Calculated properties

triclinic C24H24N2O2 (P-1, no. 2)
functional: r2SCAN+SOC
spin-splitting energy ΔE (VB): 0.00 meV
linear spin-splitting coefficient for holes: 0.00 eV Å
conduction band spin-splitting energy: 0.00 meV
SOC-induced spin-splitting parameter α (conduction band): 0.00 eV Å

trigonal LiTl2RuCl6 (P-3m1, no. 164)
functional: r2SCAN+rVV10
electron DOS effective mass: 4.5 m0
conduction band effective density of states N_c at 300 K: 2.4e+20 cm^-3
spacing of the two lowest conduction bands in the spin channel of the CBM: 1.34 eV
valence-band hole effective mass: 6.2 m0
valence-band density-of-states effective mass: 8.5 m0
hole effective density of states (Nv) at 300 K: 6.3e+20 cm^-3

orthorhombic Rb2PbF4 (Pbam, no. 55)
functional: r2SCAN meta-GGA
calculated direct band gap: 4.71 eV
calculated band-gap energy (incl. SOC): 3.80 eV

Cr2PaNpO8 (C2)
functional: HSE06 hybrid DFT
max. abs. magnetic moment per Cr atom (within atomic spheres): 2.43 μB
max. abs. magnetic moment per Np atom (within atomic spheres): 1.81 μB
max. abs. magnetic moment per O atom (within atomic spheres): 0.10 μB

Cs3RbNa2As2 (P3m1)
functional: r2SCAN+rVV10
modulus of rigidity: 8.5 GPa
modulus of elasticity: 21.4 GPa
ν: 0.26
D_calc: 3.71 g/cm^3
B: 14.1 GPa
elastic anisotropy index Aᵁ: 0.47

hexagonal MgZrIn (P63/mmc, no. 194)
functional: r2SCAN meta-GGA
shortest Mg–In bond length: 2.78 Å
shortest Mg–Zr bond length: 3.21 Å

triclinic Li3Fe2HP4O14 (P-1, no. 2)
functional: r2SCAN+U
3d-projected electron count per Fe site in the occupied bands: 6.2
occupied Fe 3d band center relative to the valence band maximum: -3.21 eV
1s-projected electron count per H site in the occupied bands: 0.4
occupied H 1s band center relative to the valence band maximum: -8.86 eV
3p-projected electron count per P site in the occupied bands: 1.1
occupied P 3p band center relative to the valence band maximum: -6.58 eV

orthorhombic YRhCu4 (Cmmm, no. 65)
functional: r2SCAN meta-GGA
yttrium electric field gradient (V_zz): -5.90 ×10²¹ V/m²
Y quadrupolar asymmetry parameter η_Q: 0.71
rhodium electric field gradient (V_zz): -10.5 ×10²¹ V/m²
Rh quadrupolar asymmetry parameter η_Q: 0.61